First-principles data

Calculations on an interstitial hydrogen atom complexed with an interstitial nitrogen atom in 4H-silicon carbide (4H polytype, charge +1, spin 1/2, about Cs symmetry, nucleus: C with 4 Si at 1.84 to 1.91 Å, 2.7 Å from the atom with the most spin, mean of 2 alike) with DFT-HSE06 yield a ¹³C isotropic hyperfine parameter a<sub>iso</sub> of 15.1 MHz, a b(¹³C) (where A∥ = a + 2b) of 3.23 MHz, a N↑ − N↓ in the atom's Voronoi cell of 0.028 electrons, a local s-channel spin population (PAW-sphere projection) of 0.003 electrons and a PAW-sphere p spin population of the atom of 0.015 electrons.
Calculations on interstitial C in C (Fd-3m) (charge -1, spin 1/2, about C2v symmetry, nucleus: C with 4 C at 1.40 to 1.58 Å, 2.2 Å from the atom with the most spin, mean of 2 alike) with DD-PBE0 on HSE06 geometries yield a ¹³C isotropic hyperfine parameter a<sub>iso</sub> of 67.4 MHz, a b(¹³C) (where A∥ = a + 2b) of 5.48 MHz and a N↑ − N↓ in the atom's Voronoi cell of 0.040 electrons.